We ran r2SCAN+rVV10 on MoO2Cl2 on unpassivated GaP(110) (molecular adsorption, coverage 0.80 nm⁻²) and found that its d_min(Mo_ads-P_surf) is 2.63 angstrom, its d_min(O_ads-Ga_surf) is 2.13 angstrom, its largest adsorption-induced change in Mo-Cl bond length is 0.102 angstrom and its largest adsorption-induced change in Mo-O bond length is 0.055 angstrom.